Computed values

r2SCAN+rVV10 run on aminated m-HfO2(001) (3.8 μ-NH2 and 3.8 μ-OH per nm²), tricarbonyl(trimethylenemethane)ruthenium adsorbed, 1.06 nm² cell (remark: a lower, reacted state exists; the slab has a lower form) finished: change in the cell's dipole moment on adsorption (positive if its positive end points outward) = 0.31 e Å, zero-point correction to the adsorption energy = 0.01 eV, harmonic entropy of adsorption (250 °C, 1 bar) = -179 J/(mol K)